amorphous Al2O3 with 7.2 OH per nm², MoO2Cl2 adsorbed on a full inhibitor layer of 1,2-ethanedithiol (bound by ethanedithiol + OH* → C2H5S2* + H2O; 2.7 per nm²), less one molecule per cell,, 1.11 nm² cell by r²SCAN+rVV10 (remark: not checked against measurements; one patch of a glass that a learned potential made; the slab has a lower form) => adsorption energy for molecular (undissociated) adsorption, negative if favourable -1.46 eV
α-quartz SiO$_{2}$ [P3$_{2}$21], potassium interstitial, ground-state configuration along the migration path by r2SCAN (remark: depends on the cell's size; not checked against measurements) => relaxation volume (charge state +1, electron reservoir at the VBM) 32.0 Å3, Ω$_{rel}$ for q = +1 with E$_{F}$ at the conduction-band minimum 47.0 Å3
clean GaN (10$\bar{1}$0), reaction Al(CH3)3(g) → Al(CH3)2* + CH3* (dissociative adsorption; Al(CH3)2 goes to the N atom and CH3 to the Ga atom) at two top atoms that surface each other across a trough (bare Ga and bare N), surface cell area 1.32 nm² by HSE06-D3(BJ)//r²SCAN+rVV10 (remark: not checked against measurements) => E$_{ads}$ of the unreacted molecule (negative = bound) -2.29 eV, product energy referenced to the separated reactants -2.60 eV
Cl/Si(100)-(2×1) (1 ML, one Cl per dimer atom), C atom (in C4H8O; bonded to H, O and C, and to Si of the surface) of reacted butanal (inserted into a surface Si-Si bond), at a coverage of 0.85/nm² by r²SCAN ΔSCF on r²SCAN+rVV10 geometries (remark: not checked against measurements; other products may be lower) => core-level C 1s binding-energy shift (relative to C bonded to H, O and C in gaseous butanal) -2.84 eV, initial-state part of the C 1s shift (relative to C bonded to H, O and C in gaseous butanal) 0.07 eV, final-state (screening) part of the C 1s shift (relative to C bonded to H, O and C in gaseous butanal) -2.91 eV
monoclinic HfO2 [P21/c], P on O's site, on the O site with 3 Hf neighbours at a mean 2.08 Å, net spin 0 μB at charge +1 and 1 μB at charge 0 by r2SCAN (remark: it has rearranged away from the named sites; one charge is never the lowest (negative U)) => generalized coordinate change ΔQ, charge states +1/0 5.33 amu^½ Å, largest atom displacement on changing charge state, +1/0 0.58 Å
TiCl$_{4}$ precursor or reactant on an unpassivated monoclinic ZrO$_{2}$(001) surface, coverage 0.93 per nm², reacted: split into TiCl3 (on O and Zr) and Cl (on Zr), 1 Ti-Cl bond opened by rev-vdW-DF2//r²SCAN+rVV10 (remark: not checked against measurements; the surface is metastable, as it has a lower form; other products may be lower) => reactive adsorption energy relative to the gas-phase molecule (negative = exothermic) -3.43 eV
SiH2(NHtBu)2 adsorbed on Ge(100)-(2×1), with one H on each dimer atom, intact molecule, surface coverage 0.39 nm^-2 by r²SCAN+rVV10 => energy cost of deforming the surface to its adsorbed geometry 0.01 eV, deformation energy of the adsorbate 0.01 eV, adsorbate-surface interaction energy relative to the deformed fragments -0.56 eV, nonlocal vdW term of the adsorption energy -0.43 eV
intermediate in the aqueous cleavage of the Si-Si bond of Si(SiH3)(OH)2-SiH3 (a cluster model of silicon) by HF with acetic acid, 3 further explicit waters, etchant at 1 mol/L, its parts already together, associative path; at this point: adduct by ωB97M-V/SMD//B3LYP-D4 => Si-Si WBO (bond to leaving group) 0.92, IAO net charge q(Si) of the central atom 1.12 e, IAO charge on the leaving Si 0.32 e, bond order (Wiberg) of the new Si–F linkage 0.38
low-density a-InGaZnO$_{4}$ (ρ = 5.53 g/cm³), Ga atom (bonded to 4 O at 1.79 to 1.85 Å), quenched structure 1, no defects by r²SCAN with semicore states (remark: such values missed their lab check; a learned potential made the glass) => ⁷¹Ga quadrupole coupling constant (C_Q) -11.7 MHz
the gas-phase reaction SiH3(NSi2H6) + NH3 → SiH3(NH2) + disilazane, NSi2H6: disilylamido by transition-state theory on ωB97M-V//PBE0-D3(BJ) (remark: not checked against measurements; the barrier from the reactants' complex may be much higher) => log10 k$_{eff}$ (s⁻¹) per molecule at 100 Pa co-reactant pressure and 200 °C -11.2, log10 k$_{eff}$ (s⁻¹) per molecule at 100 Pa co-reactant pressure and 300 °C -8.8, log10 k$_{eff}$ (s⁻¹) per molecule at 100 Pa co-reactant pressure and 400 °C -7.1
Ru-on-Ru(0001) thermal ALD (Ru(η4-C4H6)(PhEt) → NH$_{3}$ → H$_{2}$), doses: 10 Pa for 2 s then 100 Pa for 10 s then 100 Pa for 10 s, with 5 s purges, PhEt: ethylbenzene by a mean-field microkinetic model on r²SCAN+rVV10//rev-vdW-DF2 (worse than guessing on published processes) (remark: this model missed its lab check; the precursor already loosens a ligand as it lands; the model has no sink for the precursor's carbon, so any that stays limits growth; self-limited growth) => net number of Ru atoms deposited per unit area per cycle at 400 °C 1.6 atoms/nm²
osmium silicide OsSi [Pm$\bar{3}$m], Fuchs–Sondheimer p = 0, no grain-boundary scattering, averaged over orientations by r²SCAN + a Boltzmann size-effect model (remark: not checked against measurements; its bulk resistivity comes from a calculation that missed its lab check) => electrical resistivity as a 5 nm thin film at 295 K 19.1 μΩ cm, electrical resistivity as a 10 nm thin film at 295 K 12.6 μΩ cm, electrical resistivity as a 20 nm thin film at 295 K 8.83 μΩ cm, electrical resistivity as a 50 nm thin film at 295 K 6.27 μΩ cm
pyridine adsorbed on bare InP(110), coverage 0.68 per nm², intact by r²SCAN+rVV10 => shortest N-In bond length between adsorbate and surface 2.31 Å
Si$_{0.5}$Ge$_{0.5}$(100)-(2×1), with one H on each dimer atom, etch step (*Ge)(*GeH)(*Si)SiH + F2(g) → (*Ge)(*Si)SiHF + *GeHF (F2 breaking the Si-Ge dimer bond), Si site, starting bonds (Å): H 1.49, Si 2.36, Ge 2.40, Ge 2.45, cell 1.22 nm² by RPBE//r²SCAN+rVV10 (remark: not checked against measurements; one random arrangement of the alloy) => energy of reaction, separated reactants to product -6.24 eV, lowest reaction energy found among the sites, separated reactants to product -6.36 eV
pristine Pt(111), reaction RuCp2 → Ru(C5H5)* + C5H5* (RuCp2 = bis(cyclopentadienyl)ruthenium), 1.07 nm² surface unit cell by r²SCAN+rVV10 (remark: its electronic state is in doubt) => QTAIM charge of the reacting Ru atom at the transition state 0.66 e
lithium–lead neutral-atom pair in isolation, lowest-energy state found, with respect to the isolated atoms by scalar-relativistic r²SCAN (remark: not checked against measurements) => pair interaction energy at an interatomic distance of 0.125 Å 10063.9 eV, pair interaction energy at an interatomic distance of 0.15 Å 7139.3 eV, pair interaction energy at an interatomic distance of 0.2 Å 3974.8 eV, pair interaction energy at an interatomic distance of 0.25 Å 2466.2 eV, pair interaction energy at an interatomic distance of 0.3 Å 1637.6 eV, pair interaction energy at an interatomic distance of 0.35 Å 1127.7 eV